{"compound": "Cd3ZnHg2O6", "space_group": "C2/m", "method": "DFT-r2SCAN", "remark": "doubtful", "m_h* (harmonic average over directions) [m_0]": 1.107}